Computed values

cubic CsF<sub>6</sub>Rb<sub>2</sub>Ru (#225)
functional: WC
remark: doubtful: the average over energy may be far from the value at the Fermi level itself, and can even change the other way
density of states within about 0.2 eV of the Fermi energy: 0.817 states/eV per atom

Al5N2P2Sb (I-4m2)
functional: revTPSS
calculated band gap: 0.00 eV

NdAlSi2 (P-3m1)
functional: hybrid DFT (HSE06)
net magnetization: 0.78 Bohr magnetons per atom

tetragonal NbRu (#129)
functional: SCAN
density of states within about 0.2 eV of the Fermi energy: 0.895 states/eV per atom

tetragonal CTe<sub>2</sub> (#136)
functional: HSE06+D3
calculated band gap: 1.66 eV

MnPtSeS3 (Cm)
functional: hybrid DFT (HSE06)
highest spin magnetic moment among all atomic sites: 3.552 Bohr magnetons

tetragonal Al<sub>3</sub>Mo<sub>2</sub> (#139), -2.4% (001) biaxial strain
functional: PET-MAD-S 1.6 (machine-learned potential)
energy difference ΔE with respect to the unstrained lattice: 14.36 meV atom⁻¹
mean in-plane stress σ<sub>∥</sub> (positive = tensile): -5.870 GPa

monoclinic AgCu (#11), -1.5% [001] uniaxial strain
functional: MACE-MPA-0 (machine-learned potential)
energy difference ΔE with respect to the unstrained lattice: 0.894 meV atom⁻¹
uniaxial normal stress (compression negative): -1.294 GPa

rhombohedral Rh<sub>6</sub>Ta<sub>7</sub> (#166)
functional: MACE-MPA-0 (machine-learned potential)
lowest q = 0 optical phonon frequency ν<sub>opt</sub> (minus sign if imaginary): 29.64 cm⁻¹

tetragonal Cd<sub>2</sub>Y<sub>3</sub> (#123), at 6 GPa
functional: DFT (LDA)
density of states within about 0.2 eV of the Fermi energy: 1.288 states/eV per atom

rhombohedral MgSSeZn (#160)
functional: DFT (LDA)
atomic volume: 22.2 A^3/atom

cubic CrRb<sub>3</sub>S<sub>4</sub> (#217), at the lattice parameters of Rb<sub>3</sub>CrSe<sub>4</sub>
functional: N12
density of states within about 0.2 eV of the Fermi energy: 0.588 states/eV per atom
near-E<sub>F</sub> spin polarization: 99.99 %
highest spin magnetic moment among all atomic sites: 0.946 Bohr magnetons

tetragonal CdHg<sub>2</sub>MgTe<sub>4</sub> (#121)
functional: B3LYP
calculated direct band gap: 1.109 eV

orthorhombic CoCuS<sub>2</sub>Y<sub>4</sub> (#38), ε<sub>biax</sub> = +3% in the (001) plane, all other strains zero
functional: SevenNet-0 (machine-learned potential)
energy difference ΔE with respect to the unstrained lattice: 20.77 meV atom⁻¹
mean in-plane stress σ<sub>∥</sub> (positive = tensile): 4.967 GPa

cubic Co<sub>7</sub>Sn (#225)
functional: DFT (r2SCAN)
ΔH<sub>f</sub>: 0.12 eV atom⁻¹

HfZr2S6 (P-31m)
functional: MN15-L
calculated direct band gap: 2.009 eV

pyrochlore O<sub>7</sub>V<sub>2</sub>Y<sub>2</sub>, at 6 GPa
functional: DFT (r2SCAN)
near-E<sub>F</sub> spin polarization: 99.90 %
highest spin magnetic moment among all atomic sites: 1.007 Bohr magnetons

orthorhombic IrV<sub>5</sub> (#65), at 8 GPa
functional: BEEF-vdW
density of states within about 0.2 eV of the Fermi energy: 0.795 states/eV per atom

trigonal Al<sub>2</sub>BaO<sub>8</sub>V<sub>2</sub> (#147), at the lattice parameters of BaAl<sub>2</sub>Zr<sub>2</sub>O<sub>8</sub>
functional: DFT-PBEsol
net magnetization: 0.15 Bohr magnetons per atom

orthorhombic AuZn<sub>5</sub> (#38)
functional: DFT-PBEsol
density of states within about 0.2 eV of the Fermi energy: 0.185 states/eV per atom
ΔE relative to Cmmm: -15.27 meV atom⁻¹

monoclinic AlCu<sub>2</sub>Se<sub>4</sub>Tl (#5)
functional: DFT-PBEsol
E − E(I-42m ordering): 2.707 meV atom⁻¹

PdF2-type F<sub>2</sub>Ni
functional: BEEF-vdW
ΔH<sub>f</sub>: -1.78 eV atom⁻¹
measured: F2Ni (tetragonal, P42/mnm): formation enthalpy = -657 kJ/mol (298 K)

CaCuAsF (P4/nmm), -1% uniaxial strain along [100]
functional: r2SCAN+D3(BJ)
atomic volume: 16.0 A^3/atom

tetragonal Ni<sub>4</sub>Ta<sub>3</sub> (#139)
functional: AM05
density of states within about 0.2 eV of the Fermi energy: 0.506 states/eV per atom

triclinic C<sub>8</sub>H<sub>6</sub>CrS<sub>4</sub> (#2)
functional: rVV10
lowest q = 0 optical phonon frequency ν<sub>opt</sub> (minus sign if imaginary): 35.86 cm⁻¹

Tl2PbBr4 (C2/m)
functional: DFT (r2SCAN)
calculated direct band gap: 2.464 eV

triclinic In<sub>4</sub>S<sub>2</sub>SeTe (#1)
functional: HSE06+D3
atomic volume: 30.4 A^3/atom

U2RuGa8 (P4/mmm), +0.8% uniaxial strain along [001]
functional: DFT (LDA)
remark: not the ground state; doubtful
highest spin magnetic moment among all atomic sites: 0.916 Bohr magnetons
energy difference ΔE with respect to the unstrained lattice: 0.536 meV atom⁻¹
uniaxial normal stress (compression negative): 1.052 GPa

NaGaTe2 (P-4m2), +1% biaxial strain in the (001) plane
functional: hybrid DFT (HSE06)
atomic volume: 34.7 A^3/atom

rhombohedral In<sub>2</sub>O<sub>3</sub>
functional: WC
calculated direct band gap: 1.176 eV
measured: In2O3 (cubic, Ia-3): band gap = 2.8 eV (direct)

PtS<sub>6</sub>Sn<sub>2</sub>, isolated sheet
functional: HSEsol
E<sub>vac</sub> − E<sub>VBM</sub>: 7.01 eV

tetragonal F<sub>4</sub>Xe (#87)
functional: rVV10
calculated direct band gap: 2.987 eV